Calculated properties

compound & case & functional & remark & (+1/0) charge transition level above the VBM of In0.5Ga0.5As [eV] & (0/-1) charge transition level above the VBM of In0.5Ga0.5As [eV] \\
\hline
As dangling bond (backed by one Al, one Ga and one In) near the interface of Al2O3 on As-terminated In0.5Ga0.5As(001) & 1.1 Å into the In0.5Ga0.5As from interface 1, the upper As-terminated (001) face of In0.5Ga0.5As against Al2O3 & HISS & one site in one model; the same calculation in HSE06 failed its lab check on Si and SiC & 0.68 & 0.77 \\